Simulation summary

At the HSE06 hybrid DFT level, Ge on La's site in hexagonal La2O3 (P-3m1) (charge 0, spin 1/2, about C3v symmetry, nucleus: La with 7 O at 2.34 to 2.78 Å, 6.65 Å from the atom with the most spin) (remark: this charge is never the stable one; the isotropic part lacks core polarization) shows a principal ¹³⁹La hyperfine coupling of smallest magnitude of 5.52 MHz, an intermediate-magnitude principal value of the HFC tensor A(¹³⁹La) of 5.52 MHz and a principal ¹³⁹La hyperfine coupling of largest magnitude of 5.90 MHz.